{"compound": "InGa3Al2N6", "space_group": "P3m1, #156", "method": "DFT (PBEsol)", "computed band gap [eV]": 1.10}
{"compound": "Ni4Ag", "space_group": "R-3m, #166", "system": "in the Pd4Ag lattice", "method": "PBEsol+DMFT", "computed band gap [eV]": 0.00}
{"compound": "Pb4SSe2Te", "space_group": "R3m, #160", "system": "at 4 GPa", "method": "HSE06 hybrid DFT", "computed band gap [eV]": 0.62}
{"compound": "ZrTiSb", "space_group": "P4/nmm", "method": "DFT (PBEsol)", "computed band gap [eV]": 0.00}